First-principles data

compound; symmetry; case; method; remark; result
Cu3Au-type PtNi3; -; Mg replacing Pt, site fraction 1/8; DFT-PBEsol; -; "density of electronic states g(E) within roughly 0.4 eV on either side of the Fermi level 1.454 states/eV per atom; net spin magnetic moment per cell 17.62 μ_B; maximum atom-resolved spin moment 0.664 μ_B"
tetragonal Ru2NiB2; #127; Cu replacing Ru, site fraction 1/16; optB86b-vdW; -; density of electronic states g(E) within roughly 0.4 eV on either side of the Fermi level 0.643 states/eV per atom
tetragonal Ba2CaAu; #123; -; DFT-HSE06; -; density of electronic states g(E) within roughly 0.4 eV on either side of the Fermi level 0.864 states/eV per atom
rhombohedral W2PtAl3; #166; -; DFT-PBEsol; -; "density of electronic states g(E) within roughly 0.4 eV on either side of the Fermi level 0.405 states/eV per atom; G_VRH 126.8 GPa; E_Hill 316.2 GPa; elastic stiffness coefficient c11 355.6 GPa; elastic stiffness coefficient c12 113.1 GPa; elastic stiffness coefficient c13 119.4 GPa"
orthorhombic Co2Pd3Si10; #71; -; DFT-PBEsol; -; density of electronic states g(E) within roughly 0.4 eV on either side of the Fermi level 0.213 states/eV per atom
orthorhombic VB (vanadium monoboride); #62; neutral N interstitial, cell size N_atoms = 32; DFT-HSE06; -; density of electronic states g(E) within roughly 0.4 eV on either side of the Fermi level 0.247 states/eV per atom
HfWSi; Pnma; Re substituting for W, 1 in 8; DFT (LDA); -; density of electronic states g(E) within roughly 0.4 eV on either side of the Fermi level 0.457 states/eV per atom
Y2BiO2; I4/mmm; -; r²SCAN+SOC; -; density of electronic states g(E) within roughly 0.4 eV on either side of the Fermi level 0.131 states/eV per atom
Ta3NbC2N2; P3m1; neutral Nb vacancy, 32-atom cell; rSCAN; -; density of electronic states g(E) within roughly 0.4 eV on either side of the Fermi level 0.460 states/eV per atom
monoclinic TaNb7AsP7; #3; neutral Nb-site vacancy (site 5 of 5), cell size N_atoms = 32; v2-sregTM; -; density of electronic states g(E) within roughly 0.4 eV on either side of the Fermi level 0.414 states/eV per atom
monoclinic Rb2WF4Cl2; #12; -; r²SCAN+D3(BJ); -; density of electronic states g(E) within roughly 0.4 eV on either side of the Fermi level 0.636 states/eV per atom
tetragonal MgCu5Ga2; #123; neutral O interstitial, cell size N_atoms = 32; DFT-HSE06; -; density of electronic states g(E) within roughly 0.4 eV on either side of the Fermi level 0.211 states/eV per atom
trigonal La2Pt3NiIn2; #156; -; DFT-r2SCAN; -; density of electronic states g(E) within roughly 0.4 eV on either side of the Fermi level 0.505 states/eV per atom
Pt2Ge; P31m; Ti substituting for Ge (site 1 of 2), 1 in 9; DFT-r2SCAN; -; density of electronic states g(E) within roughly 0.4 eV on either side of the Fermi level 0.257 states/eV per atom
rhombohedral Ta5Nb2Co6; #166; -; HSE03; -; density of electronic states g(E) within roughly 0.4 eV on either side of the Fermi level 0.751 states/eV per atom
cubic IrCoGe2; #225; In replacing Ge, site fraction 1/16; DFT-PBEsol; doubtful: the average over energy may be far from the value at the Fermi level itself, and can even change the other way; "density of electronic states g(E) within roughly 0.4 eV on either side of the Fermi level 0.636 states/eV per atom; spin polarization near E_F -24.40 %"
cubic ScRhCoIn; #216; Ga replacing In, site fraction 1/8; r²SCAN+SOC; -; density of electronic states g(E) within roughly 0.4 eV on either side of the Fermi level 0.385 states/eV per atom
hexagonal LaAlGe (lanthanum aluminum germanide); #194; Zr replacing La (site 1 of 2), site fraction 1/12; DFT-HSE06; -; density of electronic states g(E) within roughly 0.4 eV on either side of the Fermi level 0.314 states/eV per atom
trigonal Ti3AgS6; #163; -; DFT (LDA); -; density of electronic states g(E) within roughly 0.4 eV on either side of the Fermi level 0.475 states/eV per atom
orthorhombic Sr2AgGa3Ge4; #21; Sb replacing Ge (site 1 of 3), site fraction 1/12; r²SCAN+D3(BJ); -; density of electronic states g(E) within roughly 0.4 eV on either side of the Fermi level 0.289 states/eV per atom
Sc4PdNi2Ag; R-3m; neutral Sc-on-Pd antisite, 32-atom cell; DFT-r2SCAN; -; density of electronic states g(E) within roughly 0.4 eV on either side of the Fermi level 0.743 states/eV per atom
rhombohedral Ga3AlN2P2; #160; C replacing N (next to 4 Ga), with 12.5% carbon; DFT (LDA); -; density of electronic states g(E) within roughly 0.4 eV on either side of the Fermi level 0.106 states/eV per atom
GaAl5; P-3m1; neutral Ga vacancy, 24-atom cell; SCAN; -; density of electronic states g(E) within roughly 0.4 eV on either side of the Fermi level 0.382 states/eV per atom
AgIn; P6/mmm; Pb substituting for Ag, 1 in 18; r²SCAN+SOC; -; density of electronic states g(E) within roughly 0.4 eV on either side of the Fermi level 0.323 states/eV per atom
orthorhombic BaAgSi; #71; -; DFT-HSE06; -; density of electronic states g(E) within roughly 0.4 eV on either side of the Fermi level 0.516 states/eV per atom
hexagonal Ti4SiC2S; #187; neutral Si-site vacancy, cell size N_atoms = 32; DFT-r2SCAN; -; density of electronic states g(E) within roughly 0.4 eV on either side of the Fermi level 0.413 states/eV per atom
monoclinic Zr4CuN2; #11; neutral Zr-site vacancy (4-fold site), cell size N_atoms = 28; N12; -; density of electronic states g(E) within roughly 0.4 eV on either side of the Fermi level 0.584 states/eV per atom
monoclinic Ge6Si5C; #6; neutral antisite Si on the Ge sublattice (site 5 of 6), cell size N_atoms = 72; DFT-r2SCAN; -; density of electronic states g(E) within roughly 0.4 eV on either side of the Fermi level 0.053 states/eV per atom
rhombohedral Ti2InN; #166; Al replacing In, site fraction 1/7; r²SCAN+SOC; -; density of electronic states g(E) within roughly 0.4 eV on either side of the Fermi level 0.531 states/eV per atom
tetragonal Ca4La2As3O2; #139; neutral O interstitial, cell size N_atoms = 44; vdW-DF-C09; doubtful; density of electronic states g(E) within roughly 0.4 eV on either side of the Fermi level 0.149 states/eV per atom
tetragonal PdPtNi2Sn4; #99; -; DFT-r2SCAN; -; "density of electronic states g(E) within roughly 0.4 eV on either side of the Fermi level 0.361 states/eV per atom; PdNiSn2–PtNiSn2 mixing energy (P4mm endmembers as reference) 0.367 meV/atom"
triclinic YRuAl11; #2; neutral Al-site vacancy (next to 10 Al), cell size N_atoms = 26; DFT-PBEsol; -; density of electronic states g(E) within roughly 0.4 eV on either side of the Fermi level 0.377 states/eV per atom